At the r2SCAN+U level, monoclinic Mo<sub>2</sub>O<sub>8</sub>Ta (Cm, monoclinic) shows a mass per unit volume of 4.71 g/cc and an energy above the lowest-energy combination of other phases of 44 meV/atom.
According to DFT (r2SCAN), L12 Pt3Ge (Pm-3m) has a mass per unit volume of 17.95 g/cc, an energy above the lowest-energy combination of other phases of 110 meV/atom, a cohesive energy of the solid of 5.44 eV atom⁻¹ and a DOS at E<sub>F</sub> of 0.35 per eV per atom.